Bi<sub>2</sub>Sn<sub>4</sub>SiO<sub>13</sub> [No. 15] / r2SCAN+rVV10 / density ρ 7.18 g/cm³ / energy above the convex hull of competing phases 76 meV/atom / cohesive energy per atom 4.92 eV per atom
Mg<sub>3</sub>As<sub>2</sub> [No. 12] / r2SCAN+rVV10 / density ρ 3.42 g/cm³ / cohesive energy per atom 3.06 eV per atom [experiment: Mg3As2 (Mn2O3 type, Ia-3): density = 3.148 g/cm³]
corundum-type Mg<sub>4</sub>Ta<sub>2</sub>O<sub>9</sub> / r2SCAN / density ρ 6.20 g/cm³ / energy above the convex hull of competing phases -24 meV/atom / cohesive energy per atom 6.32 eV per atom
SnGeF<sub>4</sub> [No. 39] / r2SCAN+rVV10 / density ρ 4.60 g/cm³ / energy above the convex hull of competing phases 31 meV/atom / cohesive energy per atom 4.18 eV per atom
La2MnHfO6 [P21/c] / r2SCAN+U / density ρ 7.37 g/cm³ / energy above the convex hull of competing phases -2 meV/atom
FeB<sub>7</sub>As<sub>8</sub>O<sub>32</sub> [No. 82] / r2SCAN+U / density ρ 3.61 g/cm³ / energy above the convex hull of competing phases 23 meV/atom
Zr2Nb2Mn3Fe3Si2 [P-6m2] / r2SCAN / density ρ 7.29 g/cm³ / energy above the convex hull of competing phases 79 meV/atom / cohesive energy per atom 5.12 eV per atom / electronic DOS g(E<sub>F</sub>) 0.68 per eV per atom
AlSiAs<sub>4</sub>Te<sub>3</sub> [No. 147] / r2SCAN+rVV10 / density ρ 4.71 g/cm³ / energy above the convex hull of competing phases 28 meV/atom / cohesive energy per atom 3.30 eV per atom
Ba<sub>4</sub>Ag<sub>3</sub>Si<sub>20</sub> [No. 161] / r2SCAN / density ρ 4.13 g/cm³ / energy above the convex hull of competing phases 39 meV/atom / cohesive energy per atom 4.27 eV per atom / electronic DOS g(E<sub>F</sub>) 0.28 per eV per atom
Pr<sub>8</sub>V<sub>4</sub>O<sub>15</sub>(AsO<sub>4</sub>)<sub>4</sub>Se [No. 1] / r2SCAN / density ρ 5.09 g/cm³ / energy above the convex hull of competing phases 49 meV/atom
Nb<sub>2</sub>Se<sub>3</sub> [No. 194] / r2SCAN+rVV10 / density ρ 6.94 g/cm³ / energy above the convex hull of competing phases 25 meV/atom / cohesive energy per atom 5.35 eV per atom / electronic DOS g(E<sub>F</sub>) 0.30 per eV per atom [experiment: Nb2Se3 (Mo2S3 type, P21/m): density = 7.012 g/cm³ (X-ray density, X-ray diffraction)]
Al<sub>2</sub>Te<sub>2</sub>S [No. 164] / r2SCAN+rVV10 / density ρ 3.79 g/cm³ / cohesive energy per atom 3.75 eV per atom